| Crystal | Symmetry | Case | Theory | Remark | Result |
|---|---|---|---|---|---|
| HfV2Pd2 | Cmcm | - | DFT-PBEsol | - | volume 15.2 Å³ per atom |
| orthorhombic ZnHf2N | Cmcm | - | DFT-HSE06 | - | density of states within about 0.2 eV of the Fermi level 0.286 states/eV per atom |
| monoclinic Hg2Tl2RbCsS4 | P2 | - | DFT-r2SCAN | - | energy of formation -0.68 eV per atom |
| fluorite-type cobalt disilicide | Fm-3m | [110], [001] shear strain component = +4.5% | GFN1-xTB (tight binding) | - | energy relative to the unstrained cell 4.935 meV/atom; shear stress 2.476 GPa |
| tetragonal TaTiBa2O6 | P4/mmm | - | r²SCAN+D3(BJ) | - | energy of formation -3.37 eV per atom |
| monoclinic ZrHfPbBaO6 | Cm | - | DFT-PBEsol | - | mean electron mass 0.43 electron masses |
| orthorhombic Si2CN4 | Aea2 | -0.5% (001) biaxial strain | DFT-PBEsol | - | volume 13.2 Å³ per atom |
| cubic AuCs2I | Fm-3m | - | DFT-r2SCAN | without LO-TO splitting | top optical phonon 68 cm⁻¹ |
| trigonal AlGa2N2P | P3m1 | - | MACE-MPA-0 (machine-learned potential) | - | bulk modulus 111 GPa |
| Ca2SrWO6 | C2/m | - | Hartree-Fock | - | shear modulus (Hill average) 51.56 GPa; Young's modulus (Hill average) 134.9 GPa; Poisson's ratio (Hill average) 0.308; longitudinal speed of sound in a polycrystal 6.000 km/s; transverse speed of sound in a polycrystal 3.161 km/s |
| orthorhombic GaKCsCl5 | Imm2 | - | DFT-PBEsol | - | mean electronic relative permittivity 2.675; long-wavelength refractive index (mean over directions) 1.635 |
| tetragonal SnAu2Sc2Ge | P-4m2 | - | HSE12 | doubtful: it includes the strain energy of another functional's geometry | energy of mixing from ScAuSn and ScAuGe in the F-43m structure 15.96 meV/atom |
| tetragonal Zn5Se4Te | I-4m2 | -1% (100) biaxial strain | DFT-PBEsol | without LO-TO splitting | top optical phonon 235 cm⁻¹ |
| tetragonal Ir5TiP | P4/mmm | - | DFT-PBEsol | - | lowest optical phonon at the zone centre (negative if imaginary) 106.2 cm⁻¹ |
| rhombohedral Ge3SnO6 | R-3 | - | DFT-r2SCAN | doubtful; without LO-TO splitting | top optical phonon 805 cm⁻¹ |
| zinc-blende manganese monoxide | - | - | PBEsol+SOC | - | net moment 2.49 μB per atom |